DFT results

perovskite CdHfO3, stress-free, space group R3c | r²SCAN+rVV10 (remark: not checked against measurements) | effective coordination number of Hf 5.9 | maximum displacement of hafnium atoms from their ideal sites 0.14 Å | maximum displacement of oxygen atoms from their ideal sites 0.60 Å
amorphous InGaZnO4 (cooled at 270 K/ps), O atom (bonded to 1 In, 1 Ga and 1 Zn; 3.72 Å from the defect) at interstitial H (charge -1; as a hydroxyl; nearest metals Zn at 2.4 Å, Zn at 2.5 Å, In at 2.7 Å, In at 2.8 Å and Ga at 3.2 Å) | HSE06 on r²SCAN geometries (remark: such values missed their lab check; a learned potential made the glass; metals trap two of the electrons, and in HSE06 such forms are almost never as stable as charge +1) | ¹⁷O NMR quadrupolar coupling parameter C_Q 3.81 MHz
amorphous HfO2 with 6.7 OH per nm², reaction O-H* + HfCp(NMe2)3 → O-Hf(C5H5)(NMe2)2* + HNMe2 (HfCp(NMe2)3 = (cyclopentadienyl)tris(dimethylamido)hafnium) at a full inhibitor layer of butyltrihydroxysilane (bound by Si(nBu)(OH)3 + OH* → SiC4H11O3* + H2O; 4.2 per nm²), 1.19 nm² cell, gas at 10 Pa | transition-state theory on rev-vdW-DF2//r²SCAN+rVV10 (remark: not checked against measurements; from a constrained structure, not a true saddle; one patch of a glass that a learned potential made; the reference layer relaxed to a lower form; with estimated vibrations) | log k (base 10, k in s⁻¹) for the surface reaction from the adsorbed state at 250 °C -61.4
Si2Cl6 adsorbed on CH3-terminated Si(111), with one CH3 on each top Si atom, molecular adsorption, coverage 0.87 nm⁻² | RPBE-D3//r²SCAN+rVV10 (remark: not checked against measurements) | ΔE_ads (negative means binding) -0.35 eV
AlN in P63mc, decohesion between adjacent (01-12) planes, B4 structure | r²SCAN (remark: this method missed its lab check; may depend on the slab's thickness; leaves out plastic flow and lattice trapping) | Griffith fracture toughness K_Ic (min. over crack front orientations) 1.48 MPa m^0.5 | ideally brittle (Griffith) mode I toughness, maximised over crack front orientation 1.49 MPa m^0.5
bare (-111) surface of monoclinic ZrO2, surface Zr atom (bonded to 6 O, and to I of the adsorbate; 1.3 Å below the adsorbate-free surface's top heavy atom; one of 3 alike) beside reacted SiH2I2 (split into H2ISi (on O and Zr) and I (on Zr)), adsorbed at an areal density of 0.75/nm² | PBEsol ΔSCF on r²SCAN+rVV10 geometries (remark: its lab check passed, but had no case like this; its calibration, in a metal, may not carry over; other products may be lower; less sure for a transition metal in a compound) | Zr 3d5/2 BE (vs. E_vac of the adsorbate-free surface, one-point calibration to experiment) 186.37 eV
bare W(110), bis(diethylamino)silane adsorbed on a full inhibitor layer of aniline (bound by aniline → C6H6N* + ½ H2; 2.0 per nm²), 1.48 nm² cell | r²SCAN+rVV10 | nearest-neighbour distance from the molecule's H to surface W 1.83 Å | nearest-neighbour distance from the molecule's Si to surface W 2.60 Å | precursor Si height relative to the top of the undisturbed layer (highest heavy atom) -0.1 Å | net charge of the adsorbed molecule by Bader charge analysis -0.63 e
Co (0001), bare, reaction C6H17N2Si* + H2 → SiMe2(NMe2)2 + H* at a full inhibitor layer of bis(dimethylamino)dimethylsilane (bound by SiMe2(NMe2)2 → SiC6H17N2* + ½ H2; 0.7 per nm²), 1.47 nm² supercell, gas pressure 10 Pa | transition-state theory on r²SCAN+rVV10 (remark: this method missed its lab check on layers' densities and losses; a higher saddle may lie on the way; includes a rearrangement of the surface) | log₁₀ of the net reaction rate per surface site (s⁻¹) at 150 °C, side reactions ignored 1.4 | log₁₀ of the net reaction rate per surface site (s⁻¹) at 250 °C, side reactions ignored 2.2 | log₁₀ of the net reaction rate per surface site (s⁻¹) at 350 °C, side reactions ignored 2.7 | log₁₀ of the net reaction rate per surface site (s⁻¹) at 450 °C, side reactions ignored 3.1